RbNa2SbO4 in I-42m, +2% biaxial strain in the (001) plane | r²SCAN+D3(BJ) | static permittivity: 6.4
L12 CrNi3 in Pm-3m, +2% uniaxial strain along [001], other dimensions held | LAK | net moment: 1.10 μB per atom
CoPdAs in F-43m | SOGGA | calculated band gap: 0.00 eV
ScMg2 in #63 | DFT (PBEsol) | energy of formation: 0.00 eV per atom
SnGeSi6 in Pmm2, at 3 GPa | r2SCAN meta-GGA | volume: 21.3 Å³ per atom
ordered PbSi1.5Ge2.5 in #160 | AM05 (remark: doubtful: it includes the strain energy of another functional's geometry) | energy of formation: 0.22 eV per atom
TiNbMo in #74 | HSEsol | calculated band gap: 0.00 eV
CaLaZn3In in #156, same cell size and shape as BaLaZn3In | vdW-DF2 | calculated band gap: 0.00 eV
HfZr2Rh in #123 | HSE06 hybrid DFT | elastic Debye temperature: 267.3 K
Fr4Na4Te3Se in #107, uniaxial [110] strain of +1% | HSE06 hybrid DFT | calculated smallest direct gap: 2.478 eV | energy relative to the unstrained cell: 0.252 meV/atom | uniaxial stress, positive in tension: 0.220 GPa
ZrVCoSi2 in I-4m2 | SevenNet-0 (machine-learned potential) | highest zone-centre vibration of the computed cell: 497.4 cm⁻¹
PtRuCuAl in #131 | optPBE-vdW | net moment: 0.14 μB per atom
LaPtIn3 in #107, +2% (001) biaxial strain | HISS | volume: 25.1 Å³ per atom
Zn2N in #58 | PET-OMat-S (machine-learned potential) | lowest optical phonon at the zone centre (negative if imaginary): 73.14 cm⁻¹
Cs2Al2P2S in C2/m, -2% biaxial strain in the (001) plane | PET-OMat-S (machine-learned potential) (remark: without LO-TO splitting) | top optical phonon: 443 cm⁻¹
Zr2NbAuN in #123 | WC | density of states within about 0.2 eV of the Fermi level: 0.598 states/eV per atom